Crystal & Symmetry & System & Functional & Result \\
\hline
wurtzite SiC & - & +1.5% (0001) biaxial strain & DFT-r2SCAN & energy relative to the unstrained cell 8.239 meV/atom; mean in-plane stress, positive in tension 8.847 GPa \\
Sn$_2$S$_3$Se & Pmc2$_1$ & uniaxially strained by +2.4% along [010], zero transverse strain & SevenNet-l3i5+D3(BJ) (machine-learned potential) & energy relative to the unstrained cell 4.193 meV/atom; uniaxial stress, positive in tension 2.255 GPa \\
TiNb$_3$Al$_2$C$_2$ & P$\bar{3}$m1 & -2% (0001) biaxial strain & PET-OMAD-S (machine-learned potential) & energy relative to the unstrained cell 11.45 meV/atom; mean in-plane stress, positive in tension -6.764 GPa \\
YInAl2O6 & R32 & -3% biaxial strain in the (0001) plane, other dimensions held & DFT-PBE & energy relative to the unstrained cell 32.58 meV/atom; mean in-plane stress, positive in tension -17.68 GPa \\
InGa$_5$AlSb$_7$ & R3m & +0.8% (10$\bar{1}$0) biaxial strain & DFT-PBE & energy relative to the unstrained cell 0.991 meV/atom; mean in-plane stress, positive in tension 0.702 GPa \\
GdPtHgCd & F$\bar{4}$3m & +1.6% uniaxial strain parallel to [111] & SevenNet-l3i5 (machine-learned potential) & energy relative to the unstrained cell 0.499 meV/atom; uniaxial stress, positive in tension 0.410 GPa \\
wurtzite CdSe & - & uniaxially strained by +3% along [0001], zero transverse strain & DFT-PBE & energy relative to the unstrained cell 6.244 meV/atom; uniaxial stress, positive in tension 2.165 GPa \\
CoAu$_2$Ag & Pmm2 & +0.5% (001) biaxial strain & MACE-MPA-0 (machine-learned potential) & energy relative to the unstrained cell 0.373 meV/atom; mean in-plane stress, positive in tension 0.726 GPa \\
YScAlN$_3$ & Imm2 & +2.4% (001) biaxial strain & PET-MAD-S 1.6 (machine-learned potential) & energy relative to the unstrained cell 17.13 meV/atom; mean in-plane stress, positive in tension 9.556 GPa \\
In$_2$AlAs$_2$Sb & P3m1 & -2.4% (0001) biaxial strain & DFT-PBEsol & energy relative to the unstrained cell 11.77 meV/atom; mean in-plane stress, positive in tension -2.841 GPa \\
SnSi$_4$Ge$_5$ & Imm2 & +1.5% shear, axes [001] and [100] & MACE-MPA-0 (machine-learned potential) & energy relative to the unstrained cell 0.725 meV/atom; shear stress 0.676 GPa \\
Ta2NbSi6 & C222 & -1.5% biaxial strain in the (001) plane & CHGNet 0.3.0 (machine-learned potential) & energy relative to the unstrained cell 4.496 meV/atom; mean in-plane stress, positive in tension -3.186 GPa \\
MgZn$_4$O$_5$ & R$\bar{3}$m & under biaxial strain of -1.5% in the (0001) plane, other dimensions fixed & DFT-PBEsol & energy relative to the unstrained cell 6.392 meV/atom; mean in-plane stress, positive in tension -6.841 GPa \\
MgGeN$_2$ & P3m1 & -0.5% (0001) biaxial strain & DFT (LDA) & energy relative to the unstrained cell 0.567 meV/atom; mean in-plane stress, positive in tension -1.680 GPa \\
YScV$_2$Si$_4$S$_4$ & I4mm & under biaxial strain of +2.4% in the (001) plane, other dimensions fixed & PET-MAD-S 1.6 (machine-learned potential) & energy relative to the unstrained cell 15.95 meV/atom; mean in-plane stress, positive in tension 6.253 GPa \\
Ba$_3$AlAs$_3$ & Cmce & +2.25% shear, axes [010] and [001] & MACE-MPA-0 (machine-learned potential) & energy relative to the unstrained cell 0.833 meV/atom; shear stress 0.361 GPa \\
LaYO3 & Cm & +2% biaxial strain in the (001) plane, other dimensions held & PET-OMat-S (machine-learned potential) & energy relative to the unstrained cell 10.86 meV/atom; mean in-plane stress, positive in tension 5.364 GPa \\
CdHgSSe & Pmm2 & +2.4% (001) biaxial strain & DFT-r2SCAN & energy relative to the unstrained cell 3.746 meV/atom; mean in-plane stress, positive in tension 0.933 GPa \\
Ge3SiO8 & R-3 & +1.2% biaxial strain in the (0001) plane & SevenNet-l3i5 (machine-learned potential) & energy relative to the unstrained cell 3.979 meV/atom; mean in-plane stress, positive in tension 6.062 GPa \\
In$_2$SbCl & Pmn2$_1$ & uniaxially strained by +2% along [010], zero transverse strain & DFT-PBEsol & energy relative to the unstrained cell 1.700 meV/atom; uniaxial stress, positive in tension 0.927 GPa \\
Ge$_2$InSbTe$_5$ & P3m1 & +1.5% uniaxial strain parallel to [1$\bar{1}$00] & rVV10 & energy relative to the unstrained cell 0.832 meV/atom; uniaxial stress, positive in tension 0.611 GPa \\
TaWC$_2$ & P4/mmm & -1.5% (001) biaxial strain & PET-OMAD-S (machine-learned potential) & energy relative to the unstrained cell 11.62 meV/atom; mean in-plane stress, positive in tension -12.12 GPa \\
WMoS$_2$Se$_2$ & P$\bar{6}$m2 & +3.6% (0001) biaxial strain & GFN1-xTB (tight binding) & energy relative to the unstrained cell 26.78 meV/atom; mean in-plane stress, positive in tension 6.170 GPa \\
Cu3PdN & Pm-3m & +3% biaxial strain in the (110) plane, other dimensions held & SevenNet-l3i5 (machine-learned potential) & energy relative to the unstrained cell 21.82 meV/atom; mean in-plane stress, positive in tension 9.296 GPa \\
Sc$_2$Ge$_2$Te$_5$ & P$\bar{3}$m1 & +1% uniaxial strain parallel to [1$\bar{1}$00] & rev-vdW-DF2 & energy relative to the unstrained cell 0.550 meV/atom; uniaxial stress, positive in tension 0.649 GPa \\
PdNiAu$_2$Sn$_4$ & P$\bar{3}$m1 & +2.4% (0001) biaxial strain & MACE-MPA-0 (machine-learned potential) & energy relative to the unstrained cell 10.90 meV/atom; mean in-plane stress, positive in tension 3.331 GPa \\
SnSi$_7$C$_8$ & R3m & +4.5% shear, axes [11$\bar{2}$0] and [1$\bar{1}$00] & DFT-PBEsol & energy relative to the unstrained cell 12.20 meV/atom; shear stress 7.844 GPa \\
Hg2STe & P-4m2 & +1.5% uniaxial strain along [001] & DFT (LDA) & energy relative to the unstrained cell 0.529 meV/atom; uniaxial stress, positive in tension 0.392 GPa \\
CoPd & R$\bar{3}$m & +0.75% (10$\bar{1}$0) biaxial strain & MACE-MPA-0 (machine-learned potential) & energy relative to the unstrained cell 1.467 meV/atom; mean in-plane stress, positive in tension 2.293 GPa \\
Ge$_3$Si$_{11}$ & R3m & -1% uniaxial strain parallel to [0001] & SevenNet-l3i5 (machine-learned potential) & energy relative to the unstrained cell 0.829 meV/atom; uniaxial stress, positive in tension -1.263 GPa \\
MoSSe & - & sheet, +2% biaxial strain in its plane & PET-OMAD-S (machine-learned potential) & energy relative to the unstrained cell 11.20 meV/atom; mean in-plane stress, positive in tension 2.904 N/m \\
Ba3Sn2 & P43212 & +1% uniaxial strain along [001] & DFT-r2SCAN & energy relative to the unstrained cell 0.455 meV/atom; uniaxial stress, positive in tension 0.433 GPa \\